Calculated properties

1. amorphous oxide of Ga and Zn in the atomic ratio 1:2, O atom (neighbours Zn at 1.88 Å (which has 4 O), Zn at 1.98 Å (4 O), Ga at 2.09 Å (4 O), Zn at 2.10 Å (4 O); 3.03 Å from the defect) at an O vacancy (charge +1; the missing O was bonded to 1 Ga and 3 Zn; nearest metals Ga at 1.9 Å, Zn at 2.2 Å, Zn at 2.3 Å, Zn at 2.5 Å and Zn at 3.5 Å): LAK on r2SCAN geometries (remark: a learned potential made the glass; it may ionize in a larger cell; this form is never the stable one in HSE06) net s spin on the atom (in its PAW sphere) 0.010 electrons, net p spin on the atom (in its PAW sphere) 0.045 electrons
2. a-In–Ga–Zn–O with cation ratio In:Ga:Zn = 4:1:1, H atom (neighbours Zn at 1.75 Å (which has 4 O), Ga at 1.80 Å (4 O), In at 2.40 Å (4 O); nearest O at 2.52 and 2.55 Å) at an O vacancy holding one H (charge 0; as H on metal; the missing O was bonded to 2 In, 1 Ga and 1 Zn; nearest metals Zn at 1.9 Å, In at 1.9 Å, Zn at 2.7 Å, In at 2.7 Å and In at 3.5 Å): HSE06 on r2SCAN geometries (remark: a learned potential made the glass; it may ionize in a larger cell; this form is never the stable one in HSE06) net s spin on the atom (in its PAW sphere) 0.009 electrons
3. amorphous oxide of Ga and Zn in the atomic ratio 2:1, Zn atom (neighbours O at 1.92, 1.96, 1.97 and 1.99 Å; H at 1.77 Å; nearest metal Ga at 2.91 Å; 1.77 Å from the defect) at an O vacancy holding two H (charge +1; as two H on metals; the missing O was bonded to 2 Ga and 2 Zn; nearest metals Ga at 2.2 Å, Zn at 2.4 Å, Ga at 2.4 Å, Zn at 2.6 Å and Ga at 3.6 Å): HSE06 on r2SCAN geometries (remark: a learned potential made the glass; this form is never the stable one in HSE06) net s spin on the atom (in its PAW sphere) -0.008 electrons, net p spin on the atom (in its PAW sphere) 0.004 electrons, net d spin on the atom (in its PAW sphere) 0.060 electrons
4. a-In–Ga–Zn–O with cation ratio In:Ga:Zn = 1:1:2, Zn atom (neighbours O at 1.95, 1.98 and 2.11 Å; nearest metal Zn at 2.73 Å; 2.84 Å from the defect) with the most spin in its sphere at an O vacancy holding one H (charge 0; as H on metal; the missing O was bonded to 1 Ga and 2 Zn; nearest metals Ga at 1.8 Å, Zn at 2.1 Å, Zn at 2.7 Å, Zn at 2.8 Å and Zn at 3.7 Å): LAK on r2SCAN geometries (remark: a learned potential made the glass; it may ionize in a larger cell; this form is never the stable one in HSE06) net s spin on the atom (in its PAW sphere) 0.100 electrons, net p spin on the atom (in its PAW sphere) 0.057 electrons, net d spin on the atom (in its PAW sphere) -0.004 electrons
5. melt-quenched amorphous InGaZnO4 (quench rate 3 K/ps), H atom (neighbours Zn at 1.82 Å (which has 4 O); nearest O at 2.52 and 2.54 Å) with the most spin in its sphere at interstitial H (charge 0; as H on metal; nearest metals Zn at 1.8 Å, Ga at 2.7 Å, Zn at 2.8 Å, Ga at 3.1 Å and Ga at 3.2 Å): LAK on r2SCAN geometries (remark: a learned potential made the glass; this form is never the stable one in HSE06) net s spin on the atom (in its PAW sphere) 0.304 electrons
6. amorphous In-Ga-Zn oxide (In:Ga:Zn = 1:4:1), In atom (neighbours O at 2.11, 2.11, 2.17, 2.19, 2.26 and 2.57 Å; nearest metal Ga at 3.29 Å; 5.13 Å from the defect) at an O vacancy (charge +1; the missing O was bonded to 1 Ga and 2 Zn; nearest metals Ga at 1.8 Å, Zn at 2.0 Å, Zn at 2.3 Å, Ga at 3.2 Å and Ga at 3.5 Å): HSE06 on r2SCAN geometries (remark: a learned potential made the glass; this form is never the stable one in HSE06) net s spin on the atom (in its PAW sphere) 0.003 electrons, net p spin on the atom (in its PAW sphere) 0.002 electrons, net d spin on the atom (in its PAW sphere) 0.000 electrons
7. a-In–Ga–Zn–O with cation ratio In:Ga:Zn = 2:3:1, In atom (neighbours O at 2.17, 2.18, 2.19, 2.21 and 2.36 Å; H at 1.98 Å; nearest metal In at 2.98 Å; 1.98 Å from the defect) at an O vacancy holding one H (charge 0; as H on metal; the missing O was bonded to 1 In and 2 Ga; nearest metals Ga at 1.8 Å, Ga at 1.9 Å, In at 2.2 Å, Ga at 3.5 Å and Ga at 3.8 Å): HSE06 on r2SCAN geometries (remark: a learned potential made the glass; this form is never the stable one in HSE06) net s spin on the atom (in its PAW sphere) 0.008 electrons, net p spin on the atom (in its PAW sphere) 0.008 electrons, net d spin on the atom (in its PAW sphere) 0.002 electrons
8. amorphous In-Ga oxide (In:Ga = 3:1), In atom (neighbours O at 2.08, 2.11, 2.16, 2.17 and 2.30 Å; nearest metal In at 3.33 Å; 2.34 Å from the defect) at an O vacancy (charge +1; the missing O was bonded to 3 In; nearest metals In at 2.1 Å, In at 2.3 Å, In at 2.4 Å, In at 2.8 Å and Ga at 3.7 Å): LAK on r2SCAN geometries (remark: a learned potential made the glass; it may ionize in a larger cell; this form is never the stable one in HSE06) net s spin on the atom (in its PAW sphere) 0.021 electrons, net p spin on the atom (in its PAW sphere) 0.018 electrons, net d spin on the atom (in its PAW sphere) 0.006 electrons
9. amorphous In-Zn oxide (In:Zn = 1:3), H atom (neighbours Zn at 1.63 Å (which has 3 O), Zn at 1.86 Å (3 O), In at 2.30 Å (5 O); nearest O at 2.76 and 2.89 Å; H at 1.98 Å) at an O vacancy holding two H (charge +1; as two H on metals; the missing O was bonded to 1 In and 3 Zn; nearest metals Zn at 1.9 Å, Zn at 2.1 Å, Zn at 2.2 Å, In at 2.4 Å and Zn at 3.0 Å): HSE06 on r2SCAN geometries (remark: a learned potential made the glass; the structure isn't a minimum in HSE06; this form is never the stable one in HSE06) net s spin on the atom (in its PAW sphere) 0.066 electrons
10. a-In–Ga–Zn–O with cation ratio In:Ga:Zn = 5:1:6, H atom (neighbours Zn at 1.78 Å (which has 4 O), Zn at 1.91 Å (4 O), In at 2.09 Å (5 O), Zn at 2.15 Å (5 O); nearest O at 2.14 and 2.27 Å) with the most spin in its sphere at interstitial H (charge 0; as H on metal; nearest metals Zn at 1.8 Å, Zn at 1.9 Å, In at 2.1 Å, Zn at 2.1 Å and In at 3.2 Å): HSE06 on r2SCAN geometries (remark: a learned potential made the glass; the structure isn't a minimum in HSE06; this form is never the stable one in HSE06) net s spin on the atom (in its PAW sphere) 0.202 electrons
11. amorphous In-Ga-Zn oxide (In:Ga:Zn = 1:3:6), Zn atom (neighbours O at 1.95, 2.04, 2.10 and 2.28 Å; nearest metal Zn at 2.78 Å; 1.68 Å from the defect) at an O vacancy (charge +1; the missing O was bonded to 1 Ga and 3 Zn; nearest metals Zn at 1.7 Å, Zn at 1.7 Å, Zn at 2.5 Å, Ga at 2.8 Å and Zn at 3.1 Å): HSE06 on r2SCAN geometries (remark: a learned potential made the glass; this form is never the stable one in HSE06) net s spin on the atom (in its PAW sphere) 0.051 electrons, net p spin on the atom (in its PAW sphere) 0.042 electrons, net d spin on the atom (in its PAW sphere) 0.008 electrons
12. amorphous Ga2O3, H atom (neighbours Ga at 1.54 Å (which has 3 O), Ga at 1.93 Å (4 O); nearest O at 2.38 and 2.50 Å) at an O vacancy holding one H (charge 0; as H on metal; the missing O was bonded to 3 Ga; nearest metals Ga at 1.4 Å, Ga at 1.8 Å, Ga at 2.6 Å, Ga at 3.4 Å and Ga at 3.5 Å): r²SCAN (remark: a learned potential made the glass; this form is never the stable one in HSE06) net s spin on the atom (in its PAW sphere) 0.001 electrons
13. amorphous oxide of Ga and Zn in the atomic ratio 1:5, Zn atom (neighbours O at 1.92, 1.96, 1.97 and 2.06 Å; nearest metal Zn at 2.77 Å; 4.67 Å from the defect) at an O vacancy (charge +1; the missing O was bonded to 4 Zn; nearest metals Zn at 1.8 Å, Zn at 2.0 Å, Zn at 2.2 Å, Zn at 2.7 Å and Zn at 3.6 Å): HSE06 on r2SCAN geometries (remark: a learned potential made the glass; this form is never the stable one in HSE06) net s spin on the atom (in its PAW sphere) 0.002 electrons, net p spin on the atom (in its PAW sphere) 0.002 electrons, net d spin on the atom (in its PAW sphere) 0.000 electrons
14. amorphous In-Ga oxide (In:Ga = 1:2), O atom (neighbours Ga at 1.80 Å (which has 4 O), Ga at 1.82 Å (3 O); 2.83 Å from the defect) at an O vacancy (charge +1; the missing O was bonded to 2 In and 2 Ga; nearest metals Ga at 1.7 Å, In at 2.0 Å, In at 2.4 Å, Ga at 2.5 Å and Ga at 3.4 Å): r²SCAN (remark: a learned potential made the glass; this form is never the stable one in HSE06) net s spin on the atom (in its PAW sphere) 0.002 electrons, net p spin on the atom (in its PAW sphere) 0.074 electrons
15. a-In–Ga–Zn–O with cation ratio In:Ga:Zn = 2:1:1, O atom (neighbours Ga at 1.88 Å (which has 2 O), Zn at 2.04 Å (4 O), Zn at 2.19 Å (5 O), In at 2.29 Å (6 O); 3.13 Å from the defect) at an O vacancy holding one H (charge 0; as H on metal; the missing O was bonded to 1 In, 1 Ga and 1 Zn; nearest metals Zn at 2.0 Å, Ga at 2.2 Å, In at 2.2 Å, Ga at 3.0 Å and Zn at 3.5 Å): LAK on r2SCAN geometries (remark: a learned potential made the glass; the structure isn't a minimum in HSE06; it may ionize in a larger cell; this form is never the stable one in HSE06) net s spin on the atom (in its PAW sphere) 0.009 electrons, net p spin on the atom (in its PAW sphere) 0.098 electrons
16. amorphous oxide of In and Zn in the atomic ratio 5:1, Zn atom (neighbours O at 1.98, 1.99, 2.09, 2.10 and 2.11 Å; nearest metal Zn at 2.86 Å; 4.25 Å from the defect) at an O vacancy holding two H (charge +1; as two H on metals; the missing O was bonded to 3 In; nearest metals In at 2.1 Å, In at 2.1 Å, In at 2.2 Å, Zn at 3.3 Å and Zn at 3.4 Å): r²SCAN (remark: a learned potential made the glass; the structure isn't a minimum in HSE06; this form is never the stable one in HSE06) net s spin on the atom (in its PAW sphere) -0.005 electrons, net p spin on the atom (in its PAW sphere) 0.000 electrons, net d spin on the atom (in its PAW sphere) 0.032 electrons